crystal, case, theory, remark, Gibbs free energy at 25 °C of the upper point relative to the lower point (points taken from the ωB97M-V barrier) [kJ mol⁻¹]
the aqueous oxidation of the Ge-Si bond of Ge(OH)F2-SiH3 (a cluster model of SiGe) by peracetic acid, "3 further explicit waters, etchant at 1 mol/L, multistep oxidation", B3LYP-D4/C-PCM, "this method missed its lab check; B3LYP-D4 and ωB97M-V disagree, so the saddle may be misplaced; ωB97M-V's barriers for Ge and SiGe are far above those from measured etch rates", 30.7
wet-etch step in which aqueous F⁻ breaks the Ga-O bond of the Ga2O3 cluster model Ga(OH)2(H2O)-OGa(OH)2(H2O), "3 extra explicit H2O, [etchant] = 1 M, incoming ligand coordinates to the metal first", B3LYP-D4/C-PCM, "this method missed its lab check; the metal has fewer neighbors than in many solids, so may react far more easily than its film; the metal may hold too few waters; ωB97M-V's barriers on metals are below measured ones; forms with a further bridge, which can be much lower, were left out", 27.7